We ran r²SCAN on TiPtGe (P2₁/m, monoclinic) (on the lattice of VPtGe) and found that its nearest-neighbor distance averaged over all atoms is 2.531 angstrom and its avg. NN distance at the Ti site (12 neighbors) is 2.720 angstrom.
We ran PBEsol+DMFT on post-perovskite manganese metagermanate (remark: not the ground state) and found that its calculated band gap Eg is 3.27 eV.